Simulation summary

Q: What does r2SCANh give for Cd$_{4}$As$_{2}$I$_{3}$ (No. 205) (geometry optimized at the r²SCAN+rVV10 level)?
A: The calculated band-gap energy is 2.35 eV.